Q: What does r²SCAN give for intergranular diffusion of Nb along the Σ5 (210)[001] symmetrical tilt boundary in fcc Ir (remark: this method missed its lab check)?
A: The segregation energy from its most stable site in bulk Ir (negative if bound) is -0.20 eV.